Computed values

NbSi2 (P6222), Sc migration by the vacancy mechanism, on Nb's site, paired with a vacancy of Nb
functional: r²SCAN
scandium Bader net charge in the minimum-energy state: 1.41 e
Sc magnetic moment in the lowest-energy configuration: 0 Bohr magnetons
ΔV_rel (ground state): -0.4 Å³
shortest Sc-Si distance in the lowest-energy state: 2.64 Å
shortest Sc-Nb distance in the lowest-energy state: 3.22 Å

cubic nickel monoaluminide (Pm-3m, cubic), Sc-for-Al substitution
functional: r²SCAN
net Bader charge of scandium: 1.48 e
atomic magnetic moment of scandium: 0 Bohr magnetons
Ω_rel: 7.5 Å³
shortest scandium-nickel distance: 2.55 Å
shortest scandium-aluminum distance: 2.90 Å

Mo2C (Pbcn), Sc migration by the vacancy mechanism, on Mo's site, paired with a vacancy of Mo, axes a < c < b
functional: r²SCAN
scandium Bader net charge in the minimum-energy state: 1.58 e
Sc magnetic moment in the lowest-energy configuration: 0 Bohr magnetons
ΔV_rel (ground state): -1.6 Å³
shortest Sc-C distance in the lowest-energy state: 2.19 Å

tetragonal niobium trialuminide (I4/mmm, tetragonal), Sc-for-Al substitution, most stable of the symmetry-inequivalent sites
functional: r²SCAN
net Bader charge of scandium: 1.28 e
atomic magnetic moment of scandium: 0 Bohr magnetons
Ω_rel: 7.7 Å³
shortest scandium-niobium distance: 2.81 Å
shortest scandium-aluminum distance: 2.90 Å

additional Sc atom in porous low-k organosilicate (SiCOH) containing two CH3 groups for every three Si, q = +1, mean over supercells
functional: r²SCAN
remark: the glass is a bond-switching model
Bader net charge qB of Sc at the initial site of the migration path: 2.04 e
total magnetic moment in the initial state of migration: 0.0 Bohr magnetons
nearest-neighbour distance of Sc in the initial state of migration: 1.90 Å
network deformation energy of the glass in the initial configuration of the diffusion hop: 8.75 eV

hafnium zirconate (Pc, monoclinic), defect pair of a Sc-for-Hf substitution and a F-for-O substitution, polar orthorhombic phase, Hf and Zr in alternate (001) planes, charge -2, on the O site with 2 Zr at 2.04 to 2.16 Å and 1 Hf at 2.13 Å, atom: Sc with 6 O at 2.06 to 2.25 Å and 1 F at 2.27 Å, part of the defect
functional: r²SCAN
ground-state Bader charge of Sc: 2.12 e

cubic gold dialuminide (Fm-3m, cubic), Sc-for-Au substitution
functional: r²SCAN
net Bader charge of scandium: 1.52 e
atomic magnetic moment of scandium: 0 Bohr magnetons
Ω_rel: 0.9 Å³
shortest scandium-aluminum distance: 2.82 Å
shortest scandium-gold distance: 2.92 Å